First-principles data

1. rhombohedral La2N [R-3m, #166]: PBEsol ω_log 13.0 meV, λ_L (clean limit) 69 nm, intrinsic coherence length ξ_0 247 nm, superconducting gap variation over the Fermi surface 109 %, product λ⟨ω²⟩ of EPC constant and mean square phonon frequency 225 meV²
2. tetragonal AlNaGe [P4/nmm, #129]: PBEsol ω_log 12.8 meV, λ_L (clean limit) 122 nm, intrinsic coherence length ξ_0 2329 nm, product λ⟨ω²⟩ of EPC constant and mean square phonon frequency 124 meV²
3. tetragonal Mo4SiP [P4/mcc, #124]: PBEsol ω_log 20.6 meV, λ_L (clean limit) 55 nm, intrinsic coherence length ξ_0 87 nm, superconducting gap variation over the Fermi surface 42 %, product λ⟨ω²⟩ of EPC constant and mean square phonon frequency 359 meV²
4. tetragonal ordered La3In0.5Ga0.5 [P4/mmm, #123]: PBEsol ω_log 7.0 meV, λ_L (clean limit) 85 nm, intrinsic coherence length ξ_0 11 nm, superconducting gap variation over the Fermi surface 20 %, product λ⟨ω²⟩ of EPC constant and mean square phonon frequency 110 meV²
5. tetragonal PdNiLu2 [P4/mmm, #123]: PBEsol ω_log 10.5 meV, product λ⟨ω²⟩ of EPC constant and mean square phonon frequency 38 meV²
6. hexagonal MoSc2C2N [P63/mmc, #194]: PBEsol ω_log 22.1 meV, λ_L (clean limit) 90 nm, intrinsic coherence length ξ_0 4 nm, superconducting gap variation over the Fermi surface 40 %, product λ⟨ω²⟩ of EPC constant and mean square phonon frequency 2172 meV²
7. tetragonal SnTiTe [P4/nmm, #129]: PBEsol ω_log 16.0 meV, product λ⟨ω²⟩ of EPC constant and mean square phonon frequency 51 meV²
8. BaPtIn2 [Cmcm]: PBEsol ω_log 8.5 meV, product λ⟨ω²⟩ of EPC constant and mean square phonon frequency 36 meV²